Calculated properties

TiN(111) slab capped by a complete layer of NH in place of the next N plane, N atom (in F2HN, which has no bond to the surface; bonded to H and 2 F; donating an H bond to N) of reacted NF3 (split into F2HN (with H from the slab, with no bond to the surface) and F (on Ti)), coverage 1.08 per nm² / r²SCAN ΔSCF on r²SCAN+rVV10 geometries (remark: its lab check passed, but had no case like this; an idealized termination; other products may be lower) / initial-state part of the N 1s shift (relative to the substrate's own line) 4.23 eV